Q: What does r²SCAN give for a periodically ordered alloy containing 1 B_Al per 2 Al lattice sites in Al1 N1 [P6$_{3}$mc] (wurtzite-type, uncharged AlBN$_{2}$ cell in space group P3m1 with full (0001) monolayers of B, [0001] tensile loading with all other stresses relaxed to zero)?
A: The interatomic distance of the most elongated Al-N neighbor pair at 0% strain in tension is 1.882 angstrom, the interatomic distance of the most elongated Al-N neighbor pair at 1% strain in tension is 1.896 angstrom, the interatomic distance of the most elongated Al-N neighbor pair at 2.5% strain in tension is 1.921 angstrom, the interatomic distance of the most elongated Al-N neighbor pair at 5% strain in tension is 1.967 angstrom, the interatomic distance of the most elongated Al-N neighbor pair at 7.5% strain in tension is 2.024 angstrom and the interatomic distance of the most elongated Al-N neighbor pair at 10% strain in tension is 2.095 angstrom.